When Si: the Si(001) surface with 6 F added, structure 2e3b1e is calculated with PBEsol, the energy from the start is -0.49 eV.